DFT results

Q: What does r²SCAN give for an O atom (bonded to 3 Zn; 3.50 Å from the defect) at an O vacancy with one H 3.7 Å away (charge -1; as H on metal; the missing O was bonded to 4 Zn; the metals nearest to the vacant site are Zn at 1.3 Å, Zn at 1.7 Å, Zn at 1.7 Å, Zn at 2.8 Å and In at 3.3 Å) in a-InZnO (In:Zn = 1:3) (remark: such values missed their lab check; a learned potential made the glass; it may ionize in a larger cell; metals trap two of the electrons, and in HSE06 such forms are almost never as stable as charge +1; includes a lasting rearrangement of the glass)?
A: The oxygen-17 quadrupolar coupling C_Q is 4.37 MHz and the electric field gradient asymmetry parameter is 0.61.

Task: estimate the r²SCAN result for an O atom (bonded to 1 Ga and 3 Zn at 1.83 to 2.44 Å) in a-GaZnO (Ga:Zn = 1:5) (no defects, quench #7) (remark: such values missed their lab check; a learned potential made the glass).
Answer: oxygen-17 quadrupolar coupling C_Q 3.51 MHz and electric field gradient asymmetry parameter 0.47

Q: What does HSE06 on r2SCAN geometries give for an O atom (bonded to 3 Ga at 1.81 to 1.94 Å) in amorphous Ga-Zn oxide (Ga:Zn = 5:1) (defect-free, quenched sample 5) (remark: such values missed their lab check; a learned potential made the glass)?
A: The oxygen-17 quadrupolar coupling C_Q is 5.17 MHz.

Q: What does r²SCAN give for an O atom (bonded to 3 Ga; 3.19 Å from the defect) at interstitial H (charge +1; as a hydroxyl; nearest metals Ga at 2.2 Å, Ga at 2.4 Å, Ga at 2.5 Å, In at 2.9 Å and Ga at 3.3 Å) in amorphous In-Ga oxide (In:Ga = 1:2) (remark: such values missed their lab check; a learned potential made the glass)?
A: The oxygen-17 quadrupolar coupling C_Q is 4.12 MHz and the electric field gradient asymmetry parameter is 0.40.

Task: estimate the HSE06 on r2SCAN geometries result for an O atom (bonded to 2 In, 1 Ga and 1 Zn at 1.90 to 2.25 Å) in In-Ga-Zn oxide (amorphous, 1:1:2 metal atomic ratio) (no defects, quench #7) (remark: such values missed their lab check; a learned potential made the glass).
Answer: oxygen-17 quadrupolar coupling C_Q -2.11 MHz

Q: What does LAK on r2SCAN geometries give for an O atom (bonded to 2 In and 1 Ga; 2.67 Å from the defect) at an O vacancy holding two H (charge 0; as two H on metals; the missing O was bonded to 1 In and 2 Ga; nearest metals In at 1.9 Å, Ga at 2.0 Å, Ga at 2.5 Å, Ga at 3.2 Å and Ga at 3.6 Å) in In-Ga-Zn oxide (amorphous, 2:3:1 metal atomic ratio) (remark: such values missed their lab check; a learned potential made the glass; includes a lasting rearrangement of the glass)?
A: The oxygen-17 quadrupolar coupling C_Q is 4.12 MHz.

Q: What does r²SCAN give for an O atom (bonded to 3 In and 1 Zn; 2.67 Å from the defect) at an O vacancy with one H 2.6 Å away (charge -1; as H on metal; the missing O was bonded to 2 In and 1 Zn; the metals nearest to the vacant site are In at 1.5 Å, In at 1.9 Å, Zn at 3.3 Å, Zn at 3.4 Å and Zn at 3.5 Å) in InGaZnO$_{4}$ in a low-density amorphous state at 5.53 g/cm³ (remark: such values missed their lab check; a learned potential made the glass; the structure isn't a minimum in HSE06; metals trap two of the electrons, and in HSE06 such forms are almost never as stable as charge +1)?
A: The oxygen-17 quadrupolar coupling C_Q is 2.25 MHz and the electric field gradient asymmetry parameter is 0.68.

Task: estimate the HSE06 on r2SCAN geometries result for an O atom (bonded to 2 In and 1 Ga at 1.82 to 2.25 Å) in a-InGaO (In:Ga = 3:1) (no defects, quench #7) (remark: such values missed their lab check; a learned potential made the glass).
Answer: oxygen-17 quadrupolar coupling C_Q 5.27 MHz

Task: estimate the HSE06 on r2SCAN geometries result for an O atom (bonded to 3 In and 1 Ga; 3.63 Å from the defect) at interstitial H (charge -1; as a hydroxyl; nearest metals Ga at 2.4 Å, In at 2.7 Å, In at 2.8 Å, Ga at 2.8 Å and In at 3.0 Å) in a-InGaO (In:Ga = 2:1) (remark: such values missed their lab check; a learned potential made the glass; it may ionize in a larger cell; metals trap two of the electrons, and in HSE06 such forms are almost never as stable as charge +1).
Answer: oxygen-17 quadrupolar coupling C_Q 3.36 MHz

Task: estimate the r²SCAN result for an O atom (bonded to 1 In, 2 Ga and 1 Zn; 3.72 Å from the defect) at interstitial H (charge +1; as a hydroxyl; nearest metals Zn at 2.4 Å, Zn at 2.5 Å, Zn at 2.5 Å, In at 2.6 Å and In at 2.7 Å) in In-Ga-Zn oxide (amorphous, 5:1:3 metal atomic ratio) (remark: such values missed their lab check; a learned potential made the glass; the structure isn't a minimum in HSE06; includes a lasting rearrangement of the glass; the sign means little, as η is near 1).
Answer: oxygen-17 quadrupolar coupling C_Q 1.14 MHz and electric field gradient asymmetry parameter 0.93

Q: What does HSE06 on r2SCAN geometries give for an O atom (bonded to 3 In and 1 Zn; 3.11 Å from the defect) at an O vacancy (charge +2; the missing O was bonded to 2 In and 2 Zn; nearest metals Zn at 2.1 Å, In at 2.2 Å, In at 2.3 Å, Zn at 2.4 Å and Zn at 3.2 Å) in In-Ga-Zn oxide (amorphous, 5:1:6 metal atomic ratio) (remark: such values missed their lab check; a learned potential made the glass)?
A: The oxygen-17 quadrupolar coupling C_Q is 2.07 MHz.

Q: What does HSE06 on r2SCAN geometries give for an O atom (bonded to 3 In; to 4 In without the defect; 1.82 Å from the defect) at interstitial H (charge -1; as a hydroxyl; nearest metals In at 2.7 Å, In at 2.7 Å, In at 2.7 Å, In at 2.8 Å and Ga at 3.1 Å) in In-Ga-Zn oxide (amorphous, 3:1:1 metal atomic ratio) (remark: such values missed their lab check; a learned potential made the glass; metals trap two of the electrons, and in HSE06 such forms are almost never as stable as charge +1; includes a lasting rearrangement of the glass)?
A: The oxygen-17 quadrupolar coupling C_Q is -2.98 MHz.

Q: What does r²SCAN give for an O atom (bonded to 2 In and 2 Ga; 3.06 Å from the defect) at an O vacancy with one H 3.3 Å away (charge -1; as H on metal; the missing O was bonded to 1 In and 2 Ga; the metals nearest to the vacant site are In at 1.5 Å, Ga at 1.7 Å, Ga at 2.7 Å, Ga at 3.5 Å and In at 3.7 Å) in a-InGaO (In:Ga = 1:1) (remark: such values missed their lab check; a learned potential made the glass; metals trap two of the electrons, and in HSE06 such forms are almost never as stable as charge +1)?
A: The oxygen-17 quadrupolar coupling C_Q is -2.55 MHz and the electric field gradient asymmetry parameter is 0.75.

Task: estimate the r²SCAN result for an O atom (bonded to 3 In and 1 Zn; 3.08 Å from the defect) at an O vacancy (charge +2; the missing O was bonded to 3 In and 1 Zn; nearest metals In at 2.0 Å, Zn at 2.2 Å, In at 2.2 Å, In at 2.9 Å and Zn at 3.1 Å) in In-Ga-Zn oxide (amorphous, 10:1:1 metal atomic ratio) (remark: such values missed their lab check; a learned potential made the glass; includes a lasting rearrangement of the glass).
Answer: oxygen-17 quadrupolar coupling C_Q 1.24 MHz and electric field gradient asymmetry parameter 0.10

Task: estimate the HSE06 on r2SCAN geometries result for an O atom (bonded to 4 Zn at 1.90 to 2.18 Å) in a-GaZnO (Ga:Zn = 1:1) (no defects, quench #8) (remark: such values missed their lab check; a learned potential made the glass).
Answer: oxygen-17 quadrupolar coupling C_Q 3.15 MHz

Task: estimate the HSE06 on r2SCAN geometries result for an O atom (bonded to 2 Ga and 1 Zn; 2.95 Å from the defect) at an O vacancy holding two H (charge 0; as two H on metals; the missing O was bonded to 2 Ga and 1 Zn; nearest metals Ga at 1.7 Å, Ga at 1.9 Å, Zn at 2.0 Å, Zn at 3.0 Å and Ga at 3.1 Å) in a-GaZnO (Ga:Zn = 2:1) (remark: such values missed their lab check; a learned potential made the glass).
Answer: oxygen-17 quadrupolar coupling C_Q 5.55 MHz

Task: estimate the LAK on r2SCAN geometries result for an O atom (bonded to 2 In and 2 Zn; 2.77 Å from the defect) at an O vacancy holding one H (charge -1; as H on metal; the missing O was bonded to 3 In and 1 Zn; nearest metals In at 2.1 Å, Zn at 2.3 Å, In at 2.4 Å, In at 2.4 Å and In at 3.1 Å) in amorphous In-Ga-Zn oxide (In:Ga:Zn = 1:3:6) (remark: such values missed their lab check; a learned potential made the glass; it may ionize in a larger cell; metals trap two of the electrons, and in HSE06 such forms are almost never as stable as charge +1).
Answer: oxygen-17 quadrupolar coupling C_Q 2.46 MHz

Q: What does r²SCAN give for an O atom (bonded to 4 In at 2.11 to 2.28 Å) in a-InZnO (In:Zn = 5:1) (no defects, quench #5) (remark: such values missed their lab check; a learned potential made the glass)?
A: The oxygen-17 quadrupolar coupling C_Q is 1.90 MHz and the electric field gradient asymmetry parameter is 0.44.

Q: What does HSE06 on r2SCAN geometries give for an O atom (bonded to 2 In and 1 Ga at 1.84 to 2.06 Å) in amorphous In-Ga oxide (In:Ga = 1:5) (defect-free, quenched sample 4) (remark: such values missed their lab check; a learned potential made the glass)?
A: The oxygen-17 quadrupolar coupling C_Q is 5.34 MHz.

Task: estimate the HSE06 on r2SCAN geometries result for an O atom (bonded to 3 Ga; 2.86 Å from the defect) at an O vacancy with one H 2.3 Å away (charge -1; as H on metal; the missing O was bonded to 3 Ga; the metals nearest to the vacant site are Ga at 1.0 Å, Ga at 1.7 Å, Ga at 3.0 Å, Ga at 3.5 Å and Ga at 3.6 Å) in amorphous Ga$_{2}$O$_{3}$ (a-Ga$_{2}$O$_{3}$) (remark: such values missed their lab check; a learned potential made the glass; metals trap two of the electrons; includes a lasting rearrangement of the glass).
Answer: oxygen-17 quadrupolar coupling C_Q 5.33 MHz

Task: estimate the r²SCAN result for an O atom (bonded to 2 In and 2 Zn; 3.92 Å from the defect) at interstitial H (charge -1; as H on metal; nearest metals Zn at 1.7 Å, Zn at 1.8 Å, In at 2.9 Å, Zn at 3.0 Å and Zn at 3.2 Å) in a-InZnO (In:Zn = 1:2) (remark: such values missed their lab check; a learned potential made the glass; usually not the lowest form at this charge).
Answer: oxygen-17 quadrupolar coupling C_Q -2.87 MHz and electric field gradient asymmetry parameter 0.86

Task: estimate the HSE06 on r2SCAN geometries result for an O atom (bonded to 4 In; 3.51 Å from the defect) at an O vacancy holding two H (charge +2; as one H on metal and a hydroxyl; the missing O was bonded to 3 In; nearest metals In at 2.2 Å, In at 2.3 Å, In at 2.4 Å, In at 3.2 Å and In at 3.2 Å) in amorphous In$_{2}$O$_{3}$ (a-In$_{2}$O$_{3}$) (remark: such values missed their lab check; a learned potential made the glass).
Answer: oxygen-17 quadrupolar coupling C_Q -2.82 MHz

Task: estimate the HSE06 on r2SCAN geometries result for an O atom (bonded to 2 In and 1 Ga; 3.61 Å from the defect) at an O vacancy with one H 2.2 Å away (charge -1; as H on metal; the missing O was bonded to 2 In and 1 Zn; the metals nearest to the vacant site are Zn at 1.7 Å, In at 2.0 Å, In at 2.4 Å, Zn at 2.9 Å and Ga at 3.5 Å) in In-Ga-Zn oxide (amorphous, 2:1:2 metal atomic ratio) (remark: such values missed their lab check; a learned potential made the glass; metals trap two of the electrons, and in HSE06 such forms are almost never as stable as charge +1).
Answer: oxygen-17 quadrupolar coupling C_Q 4.93 MHz

Q: What does LAK on r2SCAN geometries give for an O atom (neighbours In at 2.10 Å (which has 6 O), In at 2.13 Å (6 O), In at 2.18 Å (5 O), In at 2.39 Å (4 O); 3.07 Å from the defect) at an O vacancy (charge 0; the missing O was bonded to 4 In; nearest metals In at 1.9 Å, In at 2.2 Å, In at 2.3 Å, In at 2.7 Å and In at 3.9 Å) in In-Ga-Zn oxide (amorphous, 4:1:1 metal atomic ratio) (remark: such values missed their lab check; a learned potential made the glass)?
A: The oxygen-17 quadrupolar coupling C_Q is 2.80 MHz and the electric field gradient asymmetry parameter is 0.58.